Simulation summary

trigonal HgGeSe (space group P3m1); r2SCAN+rVV10; me* in the ab plane: 0.20 m_0; electron m* (∥ c): 0.28 m_0
monoclinic ReBr2Cl2 (space group C2/m); r2SCAN+rVV10; calculated VBM–CBM gap: 1.14 eV
monoclinic Pd8GeTe2 (space group C2/m); r²SCAN; calculated VBM–CBM gap: 0.00 eV
Cs4NaCe3Se8 (space group R-3m); r2SCAN+rVV10; NN Ce–Se separation: 2.89 angstrom; NN Na–Se separation: 3.04 angstrom; NN Cs–Se separation: 3.52 angstrom
Hf6PdTe2 (space group P-62m); r²SCAN; NN Hf–Pd separation: 2.66 angstrom; NN Hf–Te separation: 2.94 angstrom
triclinic C20H28N2O10 (space group P-1); r2SCAN+rVV10; mean Bader charge on carbon atoms: 0.36 e; mean Bader charge on hydrogen atoms: 0.28 e; mean Bader charge on oxygen atoms: -1.25 e; mean Bader charge on nitrogen atoms: -1.33 e
AgCu2TaS4 (space group I-42m); r²SCAN; volume: 20.1 Å³ per atom
hexagonal magnesium carbodiimide (space group P63/mmc); r²SCAN; effective hole mass parallel to the ab plane: 2.6 m_0; hole eff. mass (c direction): 1.3 m_0
La3Au8Ge3 (space group C2/m); r²SCAN; resistivity × MFP, worst axis: 30.8 ×10⁻¹⁶ Ω m²
monoclinic ScMgZn11 (space group C2/m); r²SCAN; CIE L*: 86; colour parameter a*: -1; b* coordinate in CIELAB colour space: -1; CIELAB chroma: 1
triclinic C12H20N14Ni (space group P-1); r2SCAN+rVV10; elastic constant C44: 14.7 GPa; elastic constant C55: 12.6 GPa; elastic constant C66: 6.2 GPa; elastic constant C14: -5.7 GPa; elastic constant C15: 14.9 GPa; elastic constant C16: 3.2 GPa
triclinic Bi2O3(SeO4) (space group P1); r²SCAN; opposite-spin valence band edge below the VBM: 0.01 eV; energy of the other spin channel's band edge above the conduction band minimum: 0.04 eV
monoclinic NaCrGeS3 (space group P21/m); r2SCAN+rVV10; mean local plus induced spin moment per Cr atom: 3 μ_B
triclinic C14H12CuN2O8S2 (space group P-1); r2SCAN+rVV10; magnitude of e²qQ/h at the Cu site: 81.1 MHz; highest zero-field quadrupole resonance frequency of the Cu nuclei: 40.8 MHz; electric field gradient Vzz at S: 2.89 ×10²¹ V/m²; quadrupole asymmetry parameter for sulfur: 0.72; magnitude of e²qQ/h at the S site: 4.86 MHz; highest zero-field quadrupole resonance frequency of the S nuclei: 2.63 MHz
trigonal TiCr3Ge2C2 (space group P3m1); r²SCAN (remark: metallic, and in good metals electrons carry most of the heat); bulk/shear modulus ratio: 1.12; longitudinal acoustic velocity: 6.01 km/s; transverse sound velocity: 3.84 km/s; vm: 4.22 km/s; Debye temperature TD: 544 K; amorphous limit of the lattice thermal conductivity: 1.4 W/m-K
tetragonal Y2NiCu3Ge4 (space group P-4m2); r²SCAN; R(450 nm): 51 %; R(550 nm): 52 %; R(633 nm): 54 %; R(650 nm): 54 %
tetragonal Hf2ZrGa (space group P4/mmm); r²SCAN; total DOS at the Fermi energy calculated with SOC: 0.76 per eV per atom
tetragonal Ca2ScAlO (space group P4/mmm); r²SCAN; resistivity × MFP, worst axis: 110 ×10⁻¹⁶ Ω m²
Hf2PdPt (space group Amm2); r²SCAN; interband part of Im ε(ω) at a photon energy of 0.5 eV: 46; interband part of Im ε(ω) at a photon energy of 0.75 eV: 52; interband part of Im ε(ω) at a photon energy of 1 eV: 43; interband part of Im ε(ω) at a photon energy of 1.25 eV: 32; interband part of Im ε(ω) at a photon energy of 1.5 eV: 28; interband part of Im ε(ω) at a photon energy of 2 eV: 18
monoclinic Sc4AgIn (space group C2/m); r²SCAN; number of electrons in occupied 5p states per In atom: 2.8; mean energy of the filled indium 5p states measured from the Fermi level: -2.16 eV
triclinic InPSe3S (space group P1); r2SCAN+rVV10; bulk/shear modulus ratio: 1.85; longitudinal acoustic velocity: 3.14 km/s; transverse sound velocity: 1.76 km/s; vm: 1.96 km/s; Debye temperature TD: 195 K; amorphous limit of the lattice thermal conductivity: 0.41 W/m-K
triclinic KCuPuCl6 (space group P-1); r2SCAN+U+rVV10; average volume of potassium atoms by Bader partitioning: 21.5 Å3; average volume of copper atoms by Bader partitioning: 11.9 Å3; average volume of plutonium atoms by Bader partitioning: 18.6 Å3; average volume of chlorine atoms by Bader partitioning: 32.8 Å3
hexagonal HfZrCSe (space group P-6m2); r²SCAN; mean energy of the filled selenium 4p states measured from the Fermi level: -4.93 eV
La8Ir3PtTe4 (space group R-3m); r2SCAN+rVV10; bulk modulus B0: 68 GPa